HSE run on tetragonal barium magnesium disilicate finished: formation energy = -3.13 eV/atom
GGA-PBEsol run on CaMg2Al2N4 (space group Cm) finished: formation energy = -1.15 eV/atom
HSE run on CaTiN2 (space group Pmmn) finished: formation energy = -1.51 eV/atom
MS-B86bl run on BaNi3P2 (space group C2/m) (remark: doubtful: it includes the strain energy of another functional's geometry) finished: formation energy = -0.64 eV/atom
r²SCAN run on ScTi2Sb (space group Cmcm) finished: formation energy = -0.64 eV/atom
r2SCAN+D3(BJ) run on As2OS2 (space group C2/m) finished: formation energy = -0.49 eV/atom
WC run on SiGe (space group Pnnm) (remark: doubtful: it includes the strain energy of another functional's geometry) finished: formation energy = 0.01 eV/atom
GGA-PBEsol run on Cs4LiAg3Ti2Te8 (space group C2) finished: formation energy = -0.78 eV/atom
r2SCAN+rVV10 run on Mg3Zn4Se7 (space group R3m) finished: formation energy = -1.08 eV/atom
GGA-PBEsol run on Ti2RhS4 (space group C2/m) finished: formation energy = -1.26 eV/atom
r²SCAN run on ScHfZr2 (space group Pnma) finished: formation energy = -0.02 eV/atom
SevenNet-l3i5 (machine-learned potential) run on In2Ga2ZnCuO8 (space group Pm) finished: formation energy = -1.47 eV/atom
r²SCAN run on Rh8Ni6SnGe (space group Cmmm) (remark: doubtful) finished: formation energy = -0.08 eV/atom
r2SCAN+SOC run on Mo2Al (space group P-3m1) (remark: doubtful: it includes the strain energy of another functional's geometry) finished: formation energy = -0.19 eV/atom
DFT-LDA run on Ti3FeN (space group Cmcm) (remark: doubtful: it includes the strain energy of another functional's geometry) finished: formation energy = -1.10 eV/atom
r²SCAN run on Na2TaBiO6 (space group R3) finished: formation energy = -2.04 eV/atom